{"formula": "amorphous InGaO_x (In/Ga = 1/5)", "case": "Ga atom (neighbours O at 1.87, 1.87 and 1.91 Å; H at 1.62 Å; nearest metal Ga at 2.98 Å; 1.62 Å from the defect) at an O vacancy holding one H (charge -1; as H on metal; the missing O was bonded to 3 Ga; nearest metals Ga at 1.8 Å, Ga at 1.8 Å, Ga at 2.6 Å, Ga at 3.4 Å and Ga at 3.5 Å)", "xc": "HSE06 ΔSCF on r2SCAN geometries", "remark": "not checked against measurements; a learned potential made the glass; metals trap two of the electrons, and in HSE06 such forms are almost never as stable as charge +1; includes a lasting rearrangement of the glass; without the cell's charged background, about 0.2 eV higher per unit of positive charge", "Ga 2p chemical shift in binding energy, referenced to the average of all Ga sites in the defect-free film [eV]": 0.56}
{"formula": "Sb on the Si site near the interface of Si₄O₅N₂ on Si(001)", "case": "1.2 Å into the amorphous Si4O5N2 from interface 2, at a site bonded to 1 N + 3 O", "xc": "TASK", "remark": "one site in one model; not converged with the cell's size; the same calculation in HSE06 missed its lab check", "(+1/0) charge transition level above the Si VBM [eV]": 0.64, "(0/-1) charge transition level above the Si VBM [eV]": 0.65}
{"formula": "polar o-phase (Pca21) ZrO₂ (111) layer between two grounded Cr (111) contacts", "case": "6 cation planes thick, bcc Cr strained to fit the film, abrupt single-domain model, polarization counted from cubic fluorite", "xc": "r2SCAN+rVV10", "remark": "not checked against measurements; the electrode is strained by up to 6.5%; an electrode reconstructed", "out-of-plane polarisation at the film centre normalised to the bulk value [%]": 121}
{"formula": "wurtzite AlN", "sg": "P63mc", "case": "Re on Al's site, charge -1, spin 5/2, about C3v symmetry, nucleus: Al with 4 N at 1.88 to 1.90 Å, 5.3 Å from the atom with the most spin, mean of 6 alike", "xc": "DD-PBE0 on HSE06 geometries", "remark": "the isotropic part lacks core polarization", "isotropic component of the aluminum-27 hyperfine interaction [MHz]": 1.43, "²⁷Al dipolar hyperfine coupling b (A_∥ = a_iso + 2b) [MHz]": 0.19}
{"formula": "bixbyite In₂O₃(111) ALD starting surface with 3.4 bridging hydroxyls (OH) per nm²", "case": "reaction O-InMe2* → O-In(CH2)* + CH4 (hydrogen transfer between ligands; following O-H* + InMe3 → O-InMe2* + CH4; the grafted In is bonded to one O and one OH of the surface), 1.78 nm² cell", "xc": "rev-vdW-DF2//r2SCAN+rVV10", "remark": "not checked against measurements; a spin crossing wasn't calculated; charge probably enters the slab's conduction band, so it's sensitive to the k-mesh and method", "energy barrier [eV]": 1.79, "reverse barrier from an intermediate [eV]": 0.82}
{"formula": "a-In-Ga-Zn-O (In:Ga:Zn = 1:1:4) containing an O_i defect", "case": "at a site where it rests at charge 0 as a peroxide ion, with O bonded to Zn at 2.00 Å, In at 2.20 Å, and O bonded to Zn at 1.97 Å, Zn at 1.99 Å", "xc": "HSE06 hybrid DFT", "remark": "a learned potential made the glass; not checked against measurements, and a related check on crystals missed; the RPA puts such levels lower in energy; one site in one model; includes a lasting rearrangement of the glass", "(0/-2) level's depth below the conduction band minimum [eV]": 0.96}
{"formula": "surface reaction Ni(CH₂CHCH₂)₂_ad → Ni(CH₂CHCH₂)(CH₂CHCH)_ad + H_ad on Si-terminated NiSi₂(111) in the presence of 5.2 coadsorbed I per nm²", "case": "1.15 nm² cell", "xc": "harmonic transition-state theory on optB88-vdW//rev-vdW-DF2", "remark": "the same calculation in rev-vdW-DF2 missed its lab check on clean surfaces' barriers; may be too fast, as any rise to the separated fragments isn't counted", "log10 of the forward rate constant in s⁻¹ at 200 °C": 4.1, "log10 of the forward rate constant in s⁻¹ at 300 °C": 5.7, "log10 of the forward rate constant in s⁻¹ at 400 °C": 6.8, "log10 of the reactive sticking coefficient at 300 °C, neglecting site blocking by the layer": 0.0}
{"formula": "attack of HF₂⁻ on Si(CH₂Cl)(CH₃)₂-OSiH₃ (a cluster representing a silylated oxide or low-κ dielectric film) that breaks the Si–O bond in water", "case": "3 further explicit waters, etchant at 1 mol/L, associative path", "xc": "r2SCAN-D4/SMD//B3LYP-D4", "remark": "this method missed its lab check; in ωB97M-V/SMD it lies below a neighboring minimum, so is no barrier from that side", "free energy of the second transition state (Si–O bond breaking and hydrogen transfer) with respect to the isolated reactants at 25 °C [kJ mol⁻¹]": 70.6}
{"formula": "the aqueous oxidation of the Si-C bond of Si(OH)F2-CH3 (a cluster model of a low-k organosilicate) by H2O2", "case": "3 further explicit waters, etchant at 1 mol/L, an alternative to the lowest path found, multistep oxidation", "xc": "PBE0-D3(BJ)/SMD//B3LYP-D4", "remark": "this method missed its lab check", "overall free-energy barrier ΔG‡ (25 °C, largest climb from the reactants or any earlier minimum) [kJ mol⁻¹]": 132.3}
{"formula": "amorphous In-Ga-Zn-O (In:Ga:Zn = 2:1:2)", "case": "metal atom (of those within 4 Å) whose 1s level changes most at interstitial H (charge +1)", "xc": "HSE06 ΔSCF on r2SCAN geometries", "remark": "not checked against measurements; a learned potential made the glass; some sites include a lasting rearrangement of the glass", "1σ of the In 3d CLS (N = 12 sites with In as that atom) [eV]": 0.26}
{"formula": "α-cristobalite SiO₂(101) surface with 4.9 single silanol groups/nm²", "case": "reaction In-O-H* + SiCl4 → In-O-SiCl3* + HCl (next cycle's ligand exchange; following O-H* + InMe3 → O-InMe2* + CH4 and then O-InMe2* + H2O → O-InMe(OH)* + CH4 and then O-InMe(OH)* + H2O → O-In(OH)2* + CH4; the grafted In is bonded to one O and one OH of the surface), 1.63 nm² cell", "xc": "r2SCAN+rVV10", "remark": "the starting surface has a lower form", "calculated band gap of the thin slab before the reaction step (surface states included) [eV]": 5.02}
{"formula": "H at an O vacancy near the interface of amorphous Al₂O₃ with SnO(001)", "case": "2.7 Å into the SnO from interface 1", "xc": "HSE06+D3(BJ)", "remark": "one site in one model; includes a wider rearrangement of the stack; the passivant doesn't stay bonded at the defect; an unsure charge correction; its depth differs with its charge; not checked against measurements", "H dissociation energy to an interstitial site 5.3 Å into SnO, E_F at E_V of SnO (positive if bound) [eV]": 1.66, "energy to release H into an interstitial site 5.3 Å into SnO, Fermi level mid-gap in SnO [eV]": 1.66, "binding energy of H (positive for bound) referenced to the H interstitial 5.3 Å deep in SnO, E_F at the conduction-band minimum of SnO [eV]": 1.66}
{"formula": "N₂H₄* → NH₂NH* + H* on Ru(101̄5) with 1.2 nm⁻² of preadsorbed 1,3-cyclohexadiene", "case": "1.69 nm² cell, chd: 1,3-cyclohexadiene", "xc": "harmonic transition-state theory on RPBE//rev-vdW-DF2", "log10 of the forward rate constant in s⁻¹ at 200 °C": 3.9, "log10 of the forward rate constant in s⁻¹ at 300 °C": 5.5, "log10 of the forward rate constant in s⁻¹ at 400 °C": 6.7, "log10 of the reverse reaction rate per site in s⁻¹ at unit coverages and 300 °C": -0.1}
{"formula": "clean (001) face of TiSi₂ in the C54 structure", "case": "N atom (in C8H24N4Ta; bonded to 2 C and Ta; N-C 1.44 to 1.46 Å, N-Ta 2.04 Å) of reacted Ta(NMe2)5 (split into C8H24N4Ta (on Si and Ti) and C2H6N (on Ti)), coverage 0.64 per nm²", "xc": "r2SCAN ΔSCF on r2SCAN+rVV10 geometries", "remark": "not checked against measurements; the thin slab distorts; the surface is metastable, as it has a lower form; other products may be lower", "core-level N 1s binding-energy shift (relative to N bonded to 2 C and Ta in gaseous Ta(NMe2)5, a mean over 5 such atoms, after adding the adsorbate-free surface's work function) [eV]": -0.75, "initial-state part of the N 1s shift (relative to N bonded to 2 C and Ta in gaseous Ta(NMe2)5, a mean over 5 such atoms, after adding the adsorbate-free surface's work function) [eV]": 1.21, "final-state (screening) part of the N 1s shift (relative to N bonded to 2 C and Ta in gaseous Ta(NMe2)5, a mean over 5 such atoms, after adding the adsorbate-free surface's work function) [eV]": -1.96}
{"formula": "initially adsorbate-free p(2×2) buckled-dimer Si₀.₅Ge₀.₅(100), bearing 4.9 adsorbed Cl atoms per nm²", "case": "1.23 nm² cell", "xc": "r2SCAN+rVV10", "remark": "one random arrangement of the alloy", "average Bader charge on added Cl atoms coordinated to 1 Si [e]": -0.76, "mean bonded Cl-Si interatomic distance, added Cl attached to 1 Si [Å]": 2.061}
{"formula": "the gas-phase ligand exchange RuF5 + SiH(CH3)3 → RuHF4 + SiF(CH3)3", "xc": "transition-state theory with Eckart tunneling on PBE0-D3(BJ)//ωB97X-D3(BJ)", "remark": "not checked against measurements; in ωB97M-V at 300 °C it's limited by collisions, so only an upper bound; overstated, as the saddle lies below the reactants", "common logarithm of the high-pressure limiting rate coefficient in cm³ molecule⁻¹ s⁻¹ at 100 °C": -9.5, "common logarithm of the high-pressure limiting rate coefficient in cm³ molecule⁻¹ s⁻¹ at 200 °C": -9.5, "common logarithm of the high-pressure limiting rate coefficient in cm³ molecule⁻¹ s⁻¹ at 300 °C": -9.4, "common logarithm of the high-pressure limiting rate coefficient in cm³ molecule⁻¹ s⁻¹ at 400 °C": -9.4}
{"formula": "amorphous In-Ga-Zn-O (In:Ga:Zn = 10:1:1)", "case": "O atom (neighbours In at 2.05 Å (which has 4 O), Zn at 2.08 Å (5 O), In at 2.20 Å (6 O), In at 2.26 Å (6 O); 1.77 Å from the defect) at an O vacancy (charge +2; the missing O was bonded to 4 In; nearest metals In at 2.0 Å, In at 2.2 Å, In at 2.3 Å, In at 2.3 Å and Ga at 3.4 Å)", "xc": "LAK on r2SCAN geometries", "remark": "such values missed their lab check; a learned potential made the glass", "C_Q(¹⁷O) [MHz]": -2.34, "EFG tensor asymmetry": 0.72}
{"formula": "Sn-substituted perovskite SrHfO₃ (2 Sn on Hf sites per 8 formula units)", "case": "one quasi-random cell, stress-free, space group P21/m", "xc": "r2SCAN+rVV10", "remark": "not checked against measurements", "VBM O fraction": 0.95, "fraction of O character at the bottom of the conduction band": 0.37, "fraction of Sn character at the bottom of the conduction band": 0.32, "fraction of Hf character at the bottom of the conduction band": 0.27, "fraction of Sr character at the bottom of the conduction band": 0.05}
{"formula": "MgZnO2 (Pmc21) with Mo on 3.12% of the Mg sites (6.6×10²⁰ cm⁻³)", "case": "ordered alloy, periodic array of neutral dopants, at the undoped r2SCAN lattice, site symmetry 1, no spin-orbit coupling", "xc": "TASK on r2SCAN geometries", "remark": "not checked against measurements; another form is close in energy, and other methods may prefer it; dopant states pin the Fermi level, so the carrier count is an estimate", "supercell magnetic moment per dopant atom [μ_B]": 3.45, "atom-resolved magnetic moment M(Mo) [μ_B]": 2.69, "magnetic moment on the atoms neighboring Mo [μ_B]": 0.11}
{"formula": "ferroelectric o-phase (Pca21) Hf₀.₅Zr₀.₅O₂ (001) layer between two grounded W (110) contacts", "case": "8 cation planes thick, ordered alloy, bcc W strained to fit the film, abrupt single-domain model, polarization counted from cubic fluorite, polarized from bottom to top, with one added O atom in the top electrode, one per 79 Å², neutral cell", "xc": "PBEsol with a finer k-mesh on r2SCAN+rVV10 geometries", "remark": "not checked against measurements", "added-O formation energy with O₂ at 0 K as reference, no corrections [eV]": -1.40}
{"formula": "SiH₃SiH₂SiH₂ on Si-terminated NbSi₂(101̄2) with a preadsorbed CH₃ density of 7.8 × 10¹⁴ cm⁻²", "case": "1.53 nm² cell", "xc": "rev-vdW-DF2", "remark": "this method missed its lab check on clean surfaces; the surface itself rearranges; an adsorbed state may be short-lived; may include a further rebuilding of the surface", "formation energy with SiH₄(g) and H₂(g) as reference states [eV]": -0.06, "ΔΔE_ads vs. clean surface (positive = weaker binding) [eV]": 1.64}
{"formula": "complex of F with a Ge dangling bond (three Ge neighbors) in the vicinity of the Ge(001)/GeO₂ interface", "case": "0.8 Å into the Ge from interface 1", "xc": "HSE06 hybrid DFT", "remark": "one site in one model; the site was built around H, so may be tight; a lower structure may be missing; not checked against measurements", "E_b (positive if bound) vs. F_i at a depth of 7.5 Å in Ge, at E_F = E_v(Ge) [eV]": 1.85, "binding energy E_b vs. F_i located 7.5 Å into the Ge (E_F at mid-gap of Ge, positive = bound) [eV]": 1.45, "energy released on capture of an interstitial F atom from 7.5 Å inside the Ge (E_C − E_F = 0 in Ge) [eV]": 0.79}
{"formula": "amorphous InGaO_x (In/Ga = 3/1)", "case": "O atom (bonded to 3 In and 1 Ga; 3.79 Å from the defect) at interstitial H (charge -1; as H on metal; nearest metals Ga at 1.6 Å, In at 2.3 Å, In at 3.0 Å, Ga at 3.4 Å and In at 3.5 Å)", "xc": "r2SCAN meta-GGA", "remark": "not checked against measurements; a learned potential made the glass; usually not the lowest form at this charge; includes a lasting rearrangement of the glass; without the cell's charged background, about 0.2 eV higher per unit of positive charge; with the core hole its sign may differ", "initial-state chemical shift of the O 1s binding energy from its mean in the defect-free film [eV]": 0.40, "initial-state ΔBE(O 1s) vs. the same atom without the defect [eV]": 0.04}
{"formula": "tungsten carbide", "sg": "P6̄m2, no. 187", "case": "Auᵢ migration", "xc": "RPBE on r2SCAN geometries", "remark": "not checked against measurements", "in-plane migration barrier, (001) plane [eV]": 2.40, "upper bound on the barrier to 3D long-range migration, E_m [eV]": 4.15, "highest saddle-point energy along the Au diffusion path relative to bulk Au [eV]": 15.56, "relative energy of the true interstitial configuration, referenced to the most stable configuration with the atom on a host site [eV]": 1.01, "migration barrier for purely interstitial diffusion, without occupying a host lattice site [eV]": 4.55}
{"formula": "gas-phase dissociation Mn(OH)(hfac)⁺ → Mn(OH) + hfac⁺ (rearranged)", "case": "hfac: hexafluoroacetylacetonato", "xc": "ωB97M-V//ωB97X-D3(BJ)", "remark": "not checked against measurements", "reaction energy for dissociation at 0 K [eV]": 6.00}
{"formula": "clean anatase TiO₂(101)", "case": "surface Ti atom (bonded to 5 O, and to Cl of the adsorbate; 0.7 Å below the adsorbate-free surface's top heavy atom; one of 2 alike) beside intact adsorbed AlCl3, coverage 0.86 per nm²", "xc": "r2SCAN on r2SCAN+rVV10 geometries", "Ti Bader charge (ground state) [e]": 2.28, "q_Bader(Ti) with the core hole (hole charge included) [e]": 2.07}
{"formula": "polar orthorhombic (Pca21) HfO2 with La on 3.12% of the cation sites and V on 3.12% of the cation sites", "case": "stress-free, one quasi-random Hf30LaVO64 cell, lowest unconstrained path found for polarization reversal in 32 formula units", "xc": "DFT-LDA", "remark": "not checked against measurements", "transition-state energy for polarization switching, relative to the initial polar state [meV per formula unit]": 39.3}
{"formula": "an O vacancy holding two H in amorphous In-Ga-Zn oxide (In:Ga:Zn = 1:1:2)", "case": "mean over sites", "xc": "HISS + transition-state theory with r2SCAN prefactors", "remark": "a learned potential made the glass; not checked against measurements; in r2SCAN it would probably ionise first at some sites", "log10(Γ/s⁻¹) of the minimum-barrier 2 H(metal) → H₂ transition, q = 0, T = 100 °C": -5.1, "log10(Γ/s⁻¹) of the minimum-barrier 2 H(metal) → H₂ transition, q = 0, T = 250 °C": 0.2}
{"formula": "a regular Si-Si bond with added F near the interface of SiO2 on relaxed Si0.5Ge0.5(001)", "case": "0.7 Å into the Si0.5Ge0.5 from interface 2", "xc": "HSE06 hybrid DFT", "remark": "one site in one model; the passivant doesn't stay bonded at the defect; not checked against measurements", "passivation reaction energy relative to F₂ molecules, with the Fermi level at Si₀.₅Ge₀.₅ midgap (negative if exothermic) [eV]": -2.86, "ΔE_pass for HF → 1/2 H₂ passivation (exothermic < 0), E_F at midgap of Si₀.₅Ge₀.₅ [eV]": 0.04}
{"formula": "monoclinic HfO₂ (1̄11) surface after fluorination (18.3 × 10¹⁴ F atoms/cm²)", "case": "C atom (bonded to 3 H and N; C-N 1.46 Å; one of 2 alike) of intact adsorbed Hf(NEtMe)4, coverage 0.76 per nm²", "xc": "PBEsol ΔSCF on r2SCAN+rVV10 geometries", "remark": "its lab check passed, but had no case like this; the surface is metastable, as it has a lower form; a bond of the surface opens", "C 1s binding energy (referenced to the vacuum level of the adsorbate-free surface, calibrated to one measured line) [eV]": 291.09}
{"formula": "amorphous GaZnO_x (Ga/Zn = 5/1)", "case": "O atom (bonded to 3 Ga at 1.89 to 1.97 Å), defect-free, quenched sample 5", "xc": "r2SCAN with semicore states", "remark": "such values missed their lab check; a learned potential made the glass", "C_Q(¹⁷O) [MHz]": 5.59}
{"formula": "theta-aluminum oxide", "sg": "C2/m, no. 12", "case": "Mg_Al-Hᵢ associate, charge 0, C1 symmetry, local vibrational mode: the 2nd highest of 2, a bend or wag of H across its bond to O", "xc": "r2SCAN meta-GGA", "harmonic isotopic shift on replacing ¹⁶O with ¹⁸O at a site 0.99 Å from the defect's H [cm⁻¹]": -2.4}